Computed values

Task: estimate the DFT-PBEsol result for tetragonal Ba₃SrRh₄Co₄Sn₈ (I4mm).
Answer: E_f -0.39 eV per atom

Q: What does DFT-HSE06 give for a substitutional Zn impurity at the Bi site (ZnBi) (site 3 of 3) in monoclinic Bi₃InS₆ (Cm) (site fraction 1/9) (remark: doubtful: it includes the strain energy of another functional's geometry)?
A: The substitution energy is 0.41 eV.

Q: What does DFT-r2SCAN give for the tetragonal La₂NBi (100) surface (P4/nmm) (slab thickness = 9.5 Å)?
A: The E_surf is 0.83 J/m^2.

Q: What does DFT-PBEsol give for the (100) surface of CaCu9Cd2 (P4/mbm) (8.3 Å film)?
A: The electron work function is 4.50 eV.